Ca2Al3 (Immm) by hybrid DFT (HSE06) => calculated band gap 0.00 eV
VWRhNi (Pmmm, no. 47) by mBEEF => calculated band gap 0.00 eV
B1 HfC, +3% isotropic strain within the (111) plane by PET-OMAD-S (machine-learned potential) (remark: without LO-TO splitting) => ω_max(Γ) 385 cm⁻¹
BaSrGa4O8 (P-31m, no. 162) by r²SCAN+D3(BJ)-ATM => electron effective mass m* 0.36 m_0
La3FeBi (R3m) by DFT (r2SCAN) (remark: without LO-TO splitting) => ω_max(Γ) 131 cm⁻¹
ScHOSe (P21/m) by TASK => electron effective mass m* 1.26 m_0
NiW3B4 (Cm, no. 8) by DFT-PBEsol => frequency of the lowest Γ-point optical mode (negative values denote imaginary frequencies) 81.63 cm⁻¹
Zn4InGaO7 (P63/mmc), -2.4% biaxial strain in the (11-20) plane by r²SCAN+D3(BJ) => mean electronic dielectric constant ε_∞ 4.114, static refractive index n(0) averaged over directions 2.028
BaCu2As2 (P4/nmm) by OFR2 => E_form -0.59 eV atom⁻¹
GaVO4 (I-4, no. 82) by vdW-DF-C09 => electron effective mass m* 2.72 m_0
ScZrN (P-6m2, no. 187), (11-20)-plane biaxial strain: +1.5%, cell clamped out of plane by PET-MAD-S 1.6 (machine-learned potential) (remark: without LO-TO splitting) => ω_max(Γ) 534 cm⁻¹
SnIn2S2Te2 (R3m) by r²SCAN+rVV10 => calculated band gap 0.00 eV
K2MgGeSe4 (I-42m), +3.6% biaxial strain in the (110) plane by SevenNet-0 (machine-learned potential) => elastic strain energy 8.278 meV per atom, average in-plane stress (tensile positive) 1.259 GPa
CrB-type YCo by hybrid DFT (HSE06) => net magnetization 0.31 μB per atom [experimental value: YCo (amorphous): saturation moment per atom 0.3 μB (film, 4.2 K)]
Lu6In3PN2 (C2/m) by DFT (r2SCAN) => V/N 20.8 Å3/atom
CaZr2Ir2 (I4/mmm, no. 139), -1.5% isotropic strain within the (001) plane by rev-vdW-DF2 => DOS within ~0.2 eV of E_F 0.675 states/eV per atom, elastic strain energy 4.798 meV per atom, average in-plane stress (tensile positive) -2.461 GPa